At the RPBE//r2SCAN+rVV10 level, a neutral Al atom on C's site in H-covered diamond(110) (1.07 nm² cell) (remark: r2SCAN+rVV10 missed its lab check) shows a segregation energy from the fifth atomic layer to the surface layer (negative if favourable) of -3.51 eV, a ΔE$_{seg}$ from the 5th to the 3rd atomic layer (negative favours segregation) of -0.37 eV, a segregation energy from the fifth atomic layer to the fourth atomic layer (negative if favourable) of -0.08 eV and a segregation energy from the fifth atomic layer to the top atomic layer, with that site's H gone to the gas as ½ H2 (negative if favourable) of -2.84 eV. According to HSE06-D3(BJ)//r2SCAN+rVV10, a neutral N atom on C's site in H-terminated (110) face of diamond (1.07 nm² simulation cell) (remark: r2SCAN+rVV10 missed its lab check; a carrier lies partly on the slab's underside; its electronic state is in doubt; the deep dopant isn't neutral, so it depends on that reference) has a segregation energy from the fifth atomic layer to the surface layer (negative if favourable) of -0.55 eV, a segregation energy from the fifth to the second atomic layer (negative if favourable) of -0.14 eV, a ΔE$_{seg}$ from the 5th to the 3rd atomic layer (negative favours segregation) of -0.05 eV, a segregation energy from the fifth atomic layer to the fourth atomic layer (negative if favourable) of -0.01 eV and a segregation energy from the fifth atomic layer to the top atomic layer, with that site's H gone to the gas as ½ H2 (negative if favourable) of -2.58 eV.